Simulation summary

According to B2GP-PLYP-D3(BJ)//ωB97X-D3(BJ), the gas-phase ion-pair formation e⁻ + InH3(NCMe) → InH2(NCMe)⁺ + H⁻ + e⁻ (NCMe: acetonitrile) (remark: not checked against measurements) has a reaction threshold energy from thermochemistry at 0 K of 7.84 eV.